Relaxed structures from a DFT study of a 5-layer stack of H-MoTe2 in AbA BcB CaC AbA CaC stacking; sites lettered from the bottom, anions in capitals

They can include metastable forms, forms that only their symmetry keeps from distorting, and reference structures, such as a clean host or a free molecule. Many lattices were held, and may come from another functional.

A free-standing sheet (5 Mo and 10 Te atoms), relaxed in r2SCAN+rVV10:
15
Lattice="3.0624 -1.7681 0 3.0624 1.7681 0 0 0 45" pbc="T T F"
Te 0 0 6.386
Mo 2.042 0 8.183
Te 0 0 9.983
Te 2.042 0 13.547
Mo 4.083 0 15.344
Te 2.042 0 17.144
Te 4.083 0 20.7
Mo 0 0 22.497
Te 4.083 0 24.297
Te 0 0 27.856
Mo 2.042 0 29.654
Te 0 0 31.453
Te 4.083 0 35.019
Mo 0 0 36.819
Te 4.083 0 38.616

A free-standing sheet (5 Mo and 10 Te atoms), relaxed in rev-vdW-DF2:
15
Lattice="3.0509 -1.7614 0 3.0509 1.7614 0 0 0 45" pbc="T T F"
Te 0 0 6.535
Mo 2.034 0 8.35
Te 0 0 10.169
Te 2.034 0 13.606
Mo 4.068 0 15.422
Te 2.034 0 17.242
Te 4.068 0 20.681
Mo 0 0 22.496
Te 4.068 0 24.317
Te 0 0 27.759
Mo 2.034 0 29.576
Te 0 0 31.394
Te 4.068 0 34.833
Mo 0 0 36.653
Te 4.068 0 38.467

A free-standing sheet (5 Mo and 10 Te atoms), relaxed in optB86b-vdW:
15
Lattice="3.047 -1.7592 0 3.047 1.7592 0 0 0 45" pbc="T T F"
Te 0 0 6.52
Mo 2.031 0 8.335
Te 0 0 10.156
Te 2.031 0 13.599
Mo 4.063 0 15.415
Te 2.031 0 17.236
Te 4.063 0 20.681
Mo 0 0 22.497
Te 4.063 0 24.318
Te 0 0 27.764
Mo 2.031 0 29.583
Te 0 0 31.401
Te 4.063 0 34.846
Mo 0 0 36.667
Te 4.063 0 38.482

A free-standing sheet (5 Mo and 10 Te atoms), relaxed in LDA:
15
Lattice="3.0005 -1.7324 0 3.0005 1.7324 0 0 0 45" pbc="T T F"
Te 0 0 6.819
Mo 2 0 8.618
Te 0 0 10.423
Te 2 0 13.753
Mo 4.001 0 15.553
Te 2 0 17.359
Te 4.001 0 20.698
Mo 0 0 22.498
Te 4.001 0 24.304
Te 0 0 27.642
Mo 2 0 29.445
Te 0 0 31.248
Te 4.001 0 34.577
Mo 0 0 36.383
Te 4.001 0 38.181
